Calculations on a Sn atom occupying an As lattice site in Sc8As3SeS4 (R-3m, no. 166) (on 1 of 6 sublattice sites) with r²SCAN+SOC yield a density of electronic states g(E) within roughly 0.4 eV on either side of the Fermi level of 0.411 states/eV per atom.

With DFT-PBEsol, we obtain for CdZn5Se4S2 (P31m, no. 157) a ρ of 5.115 g/cm3, an average nearest-neighbor distance of 2.392 Å, a unit-cell edge length a of 6.873 Å, a unit-cell parameter c of 6.501 Å and a S–neighbour distance averaged over the 4 closest atoms of 2.354 Å.